Calculated properties

We ran r2SCAN on an O atom (bonded to 3 Ga; 3.31 Å from the defect) at an O vacancy holding two H (charge +2; as one H on metal and a hydroxyl; the missing O was bonded to 2 In and 1 Ga; nearest metals Ga at 1.9 Å, In at 2.3 Å, In at 2.4 Å, In at 3.4 Å and Ga at 3.5 Å) in In-Ga-O in the amorphous phase (In:Ga at. ratio 1:2) (remark: not checked against measurements; a learned potential made the glass; includes a lasting rearrangement of the glass; without the cell's charged background, about 0.2 eV higher per unit of positive charge; with the core hole its sign may differ) and found that its initial-state O 1s binding energy relative to the average for oxygen in the defect-free film is -0.28 eV and its initial-state contribution to the O 1s binding energy shift, referenced to the same atom with no defect present is -0.05 eV.
When an O atom (bonded to 3 Ga; 1.75 Å from the defect) at interstitial H (charge -1; as a hydroxyl; nearest metals Ga at 2.2 Å, Ga at 2.3 Å, Ga at 2.3 Å, Ga at 2.6 Å and Ga at 2.7 Å) in In-Ga-O in the amorphous phase (In:Ga at. ratio 1:5) is calculated with r2SCAN (remark: not checked against measurements; a learned potential made the glass; metals trap two of the electrons, and in HSE06 such forms are almost never as stable as charge +1; includes a lasting rearrangement of the glass; without the cell's charged background, about 0.2 eV higher per unit of positive charge; with the core hole its sign may differ), the initial-state O 1s binding energy relative to the average for oxygen in the defect-free film is -0.50 eV and the initial-state contribution to the O 1s binding energy shift, referenced to the same atom with no defect present is -0.34 eV.
When an O atom (bonded to 4 In; 3.78 Å from the defect) at interstitial H (charge -1; as a hydroxyl; nearest metals Zn at 2.5 Å, In at 2.7 Å, In at 2.9 Å, In at 2.9 Å and In at 3.1 Å) in In-Zn-O in the amorphous phase (In:Zn at. ratio 5:1) is calculated with r2SCAN (remark: not checked against measurements; a learned potential made the glass; it may ionize in a larger cell; metals trap two of the electrons, and in HSE06 such forms are almost never as stable as charge +1; includes a lasting rearrangement of the glass; without the cell's charged background, about 0.2 eV higher per unit of positive charge; with the core hole its sign may differ), the initial-state O 1s binding energy relative to the average for oxygen in the defect-free film is 0.07 eV and the initial-state contribution to the O 1s binding energy shift, referenced to the same atom with no defect present is -0.12 eV.
When an O atom (bonded to 2 In and 1 Ga; 3.29 Å from the defect) at interstitial H (charge -1; as H on metal; nearest metals Ga at 1.7 Å, In at 2.1 Å, Zn at 3.5 Å, Ga at 3.6 Å and Ga at 3.8 Å) in In-Ga-Zn oxide (amorphous, 1:2:1 metal atomic ratio) is calculated with r2SCAN (remark: not checked against measurements; a learned potential made the glass; usually not the lowest form at this charge; includes a lasting rearrangement of the glass; without the cell's charged background, about 0.2 eV higher per unit of positive charge; with the core hole its sign may differ), the initial-state O 1s binding energy relative to the average for oxygen in the defect-free film is -0.05 eV and the initial-state contribution to the O 1s binding energy shift, referenced to the same atom with no defect present is 0.23 eV.